When Zr on Al's site at the coherent twin boundary on (111) in Al [Fm-3m] is calculated with r2SCAN (VASP) (remark: this method missed its lab check; the reference site may not be converged; no larger than its uncertainty), the change in fault energy per 1% of sites, estimated for a dilute random solid solution is 1.1 mJ/m².
When Cd_Cu at the (111) intrinsic stacking fault in Cu [Fm$\bar{3}$m, #225] is calculated with r2SCAN (remark: this method missed its lab check), the change in fault energy per 1% of sites, estimated for a dilute random solid solution is -2.0 mJ/m².
When molybdenum on a zirconium site at an I2-type (0001) stacking fault in Zr [P6$_3$/mmc, #194] is calculated with r2SCAN (remark: this method missed its lab check; a lower structure may be missing), the change in fault energy per 1% of sites, estimated for a dilute random solid solution is -13.2 mJ/m².
We ran r2SCAN on aluminum on a ruthenium site at an I2-type (0001) stacking fault in Ru [P6$_3$/mmc, #194] (remark: this method missed its lab check; the reference site may not be converged) and found that its change in fault energy per 1% of sites, estimated for a dilute random solid solution is -22.9 mJ/m².
We ran r2SCAN on Au on Rh's site at the coherent twin boundary on (111) in Rh [Fm-3m] (remark: this method missed its lab check) and found that its change in fault energy per 1% of sites, estimated for a dilute random solid solution is 1.7 mJ/m².
When In_Ir at the (111) intrinsic stacking fault in Ir [Fm$\bar{3}$m, #225] is calculated with r2SCAN (remark: this method missed its lab check), the change in fault energy per 1% of sites, estimated for a dilute random solid solution is -20.2 mJ/m².
When substitutional Mn solute on the Pt site at a coherent (111) twin boundary in Pt [Fm$\bar{3}$m, #225] is calculated with r2SCAN (remark: this method missed its lab check), the change in fault energy per 1% of sites, estimated for a dilute random solid solution is -1.9 mJ/m².
When Ti on Au's site at the intrinsic stacking fault on (111) in Au [Fm-3m] is calculated with r2SCAN (remark: this method missed its lab check), the change in fault energy per 1% of sites, estimated for a dilute random solid solution is 4.4 mJ/m².